At the HSE06 hybrid DFT level, AlSe2Tl (I4/mcm, no. 140) shows a calculated energy gap of 1.07 eV.

At the r2SCAN+rVV10 level, CuLi (Pm-3m, no. 221) shows a formation energy of 0.12 eV atom⁻¹.

At the GGA-PBE level, CsLa2Bi (I4/mmm) (no spin) shows a volume of 50.4 Å^3/atom.

At the r2SCAN meta-GGA level, O4ScSrY (P4_122, no. 91) shows an ε_∞ (r2SCAN) of 3.66.

According to HSE06 hybrid DFT, Hf2N2Po (Immm, no. 71) has a calculated E_g^dir of 1.04 eV.

According to r2SCAN+rVV10, L12 PbPd3 has a calculated energy gap of 0.00 eV.

According to r2SCAN+rVV10, BaI5In3 (Cmcm, no. 63) has a calculated energy gap of 1.88 eV.

According to our DFT code (PBEsol), SiC: 4H-SiC with 1 C and 2 N added, structure b7c0a2 has a ΔE vs. initial structure of 0.63 eV.

According to VASP (PBEsol), arsenic-doped ZnTe with a dopant concentration of 10^16 cm⁻³, annealed at 500 °C after growth at 1000 °C, an anion share of 1 and a hydrogen partial pressure of 10^−1 bar (remark: in holes, at the solubility limit) has a log₁₀ of the upper limit on doping in cm⁻³ of 19.58.

According to r2SCAN meta-GGA, the (01-13) surface of PtTh2N2 (P-3m1) has a surface energy σ of 1.08 J/m^2.

At the VASP (PBEsol with hybrid band edges) level, a crystal of WS2 grown under hydrogen at 10^0 bar, anion share 0.35 and a temperature of 1100 °C, with niobium doping of 10^20.7 per cm³ (remark: hydrogen from H2 or its compound with the anion, whichever gives it the lower chemical potential) shows a log10 of the hole concentration in cm⁻³ of 20.70, an acceptor level E_A of 0.186 eV, a log10 of the solubility limit in cm⁻³ of 20.36 and a dopant supersaturation of 0.341 eV.

At the r2SCAN meta-GGA level, AsFGe3Zn (Imma, no. 74) shows a formation energy of -0.69 eV atom⁻¹.

According to Golden-rule ionisation rates on PBE orbitals with energies corrected to HSE06, ZB-AlGaN2 of thickness 7 µm with 1 × 10¹⁶ dopants per cm³ has an impact ionization (II) threshold for holes of 5.27 eV.

At the r2SCAN meta-GGA level, As2Cs3LaO7 (P3m1, no. 156) shows a volume of 21.0 Å^3/atom.

According to VASP (PBEsol with hybrid band edges), SnSe, doped with 10^15.4 cm⁻³ Na, grown at 450 °C with anion share 0.9 (remark: in holes, at the solubility limit) has a log₁₀ of the upper limit on doping in cm⁻³ of 19.88.

At the r2SCAN meta-GGA level, TiMoO2(PO4)2 (P4/n) shows a formation energy of -2.49 eV atom⁻¹.